## O$_{ads}$ on Ti(0001) (O$_{2}$ dose 36.5 L, dosing temperature 300 K)
kinetic Monte Carlo on r2SCAN (VASP) results
θ$_{O}$: 0.52 ML

## P_Si defect coordinated to 1 Ti and 4 Si at site 2 in plane 2 of Si/a-Ti$_{0.50}$Si$_{0.50}$ junction sample 7
HSE06 + spin-orbit coupling results
energy of segregation from the bulk: -0.81 eV
electron SBH shift: -0.160 eV

## S-decorated Mo Σ9(114) grain boundary (GB variant 2, interstitial site 3)
LDA (CP2K, on a learned potential's structure, mesh ang: 28, transmission mesh ang: 130) results
specific resistance γ$_{R}$: 1.184 fΩ m²

## O$_{ads}$ on Au(111) covered with one monolayer of Pt (strain = +2%)
BEEF-vdW (VASP, free layers: 2, k points: 12, layers: 4, spin orbit: False) results
E$_{ads}$(O) at 1/4 ML: -1.62 eV
vertical vibrational frequency of oxygen at a coverage of 1/4 monolayer: 329 cm^-1

## sample 3 of the Si$_{0.5}$Ge$_{0.5}$/amorphous Ti$_{0.62}$(Si,Ge)0.38 junction with Si replaced by In at site 1 of plane 1 (neighbour shell of 3 Ti, 2 Ge and 1 Si)
r2SCAN (our DFT code, on VASP's structure, k points: 4, spin orbit: False) results
energy of segregation from the bulk: -1.00 eV
electron SBH shift: -0.05 eV

## second variant of the Σ17(410) grain boundary in copper with carbon replacing the host atom at the crowded site
r2SCAN results
E$_{seg}$ per defect: -1.08 eV
grain boundary energy: 0.56 J/m^2
excess volume V$_{ex}$: 0.426 Å

## silicon atom jump along Si(0)-Si(II)-O at the interface between Si(110) and SiO$_{2}$ (model D, entry 25, with Si-Si distance 2.35 Å and Si-O-Si angle 134°) under an applied strain of -0.1%
HSE06 results
formation energy with respect to the atom in crystalline silicon: 2.59 eV
reaction energy ΔE for the diffusion step: 0.970 eV
hopping barrier: 1.25 eV

## O on the Rh(111)-supported Ru monolayer with an interlayer of Ir (slab strained by +2%)
BEEF-vdW (Quantum ESPRESSO, free layers: 2, k points: 12, layers: 4) results
adsorption energy of oxygen on increasing the coverage from 1/2 to 1 ML: -1.75 eV

## O$_{ads}$ on Ir(111) covered with one monolayer of Co (strain = -4.8%)
BEEF-vdW (Quantum ESPRESSO) results
adsorption energy of oxygen on increasing the coverage from 1/2 to 1 ML: -1.44 eV

## elementary Pb diffusion step along Si(+1)–O–Si(+4) at crossing 8 (135° Si–O–Si angle) of the model A Si(110)–SiO$_{2}$ boundary
HSE06 results
reaction energy ΔE for the diffusion step: 1.19 eV

## As for Ge in the film (site 3, with 1 Ti and 3 Si as neighbours) at a contact of amorphous Ti0.50(Si,Ge)0.50 on Si0.5Ge0.5, sample 7
r2SCAN (our DFT code, unrelaxed) results
energy of segregation from the bulk: -0.93 eV
electron SBH shift: -0.109 eV

## a Σ11(113) grain boundary in Co with Si for its tight atom
r2SCAN results
E$_{seg}$ per defect: 0.19 eV
grain boundary energy: 0.85 J/m^2
excess volume V$_{ex}$: 1.06 Å
specific resistance γ$_{R}$: 0.743 fΩ m²

## As for Si in plane 1 (site 4, with 4 Ti and 3 Si as neighbours) at a contact of amorphous Ti0.50Si0.50 on Si, sample 1
HSE06 + spin-orbit coupling results
energy of segregation from the bulk: -1.21 eV
electron SBH shift: 0.105 eV

## Σ = 11 (113) boundary in iridium with phosphorus segregated to the large-volume substitutional site in a supercell 2 times the base cell
r2SCAN results
E$_{seg}$ per defect: -0.64 eV
excess volume V$_{ex}$: 0.762 Å

## oxygen on a monolayer of Ir on Pd(111) at +0.5% strain
HSE06 (our DFT code, free layers: 2, layers: 4, spin orbit: False) results
E$_{ads}$(O) at 1/4 ML: -2.59 eV
ΔΦ at 1/4 ML: 0.30 eV

## oxygen on a monolayer of Os on Pt on Os(0001) at +4% strain
r2SCAN (our DFT code) results
E$_{ads}$(O) at 1/4 ML: -3.60 eV
ΔΦ at 1/4 ML: -0.24 eV

## a Σ17(410) grain boundary in Cu with S for its roomy atom
LDA (CP2K, on a learned potential's structure, mesh ang: 28, transmission mesh ang: 130) results
specific resistance γ$_{R}$: 0.718 fΩ m²

## antimony incorporated interstitially in an amorphous Ti$_{0.50}$Si$_{0.50}$ film contacting Si (site 3 of sample 6, with 2 titanium and 8 silicon neighbors)
r2SCAN results
volume change on adding the dopant: 32.9 Å³
residual energy E$_{res}$ after removing the dopant: 0.00094 eV
magnitude of the volume change remaining once the dopant is removed: 0.29 Å³

## P migration along the Si⁰-Si³⁺-O pathway at the Si(110)/SiO$_{2}$ interface (model C, entry 40, Si-Si bond length 2.34 Å, Si-O-Si bond angle 140°)
HSE06 results
formation energy with respect to the atom in crystalline silicon: 2.51 eV
reaction energy ΔE for the diffusion step: 0.970 eV
hopping barrier: 1.60 eV

## S diffusion in a-SiO$_{2}$ via the Si⁴⁺–O–Al path with Al replacing Si⁴⁺ (model B, across 2, ∠Si–O–Si = 117°, ε = -2.1%, q = -1)
HSE06 results
reaction energy ΔE for the diffusion step: -0.130 eV

## a Σ7(123) grain boundary in Cu
r2SCAN (CP2K, on a learned potential's structure) results
specific resistance γ$_{R}$: 0.157 fΩ m²

## B hopping along Si¹⁺-Si³⁺-O at a thick rough Si(001)/SiO2 interface, model C (entry 20: Si-Si 2.29 Å, Si-O-Si 135°)
PET-MAD (a learned potential) results
reaction energy ΔE for the diffusion step: -0.450 eV

## F diffusion along the Si⁰–Si³⁺–O pathway at a thick Si(001)/SiO$_{2}$ interface (model H, entry 22, Si–Si distance 2.42 Å, Si–O–Si angle 142°)
HSE06 (CP2K, on relaxed structures, force limit: 0.15, mesh: 1) results
formation energy with respect to the atom in crystalline silicon: -1.91 eV

## B at void site 2 (no neighbors) in the film of an a-Ti$_{0.50}$(Si,Ge)0.50/Si$_{0.5}$Ge$_{0.5}$ contact (sample 3)
r2SCAN (our DFT code, unrelaxed) results
energy of segregation from the bulk: 1.08 eV
electron SBH shift: 0.094 eV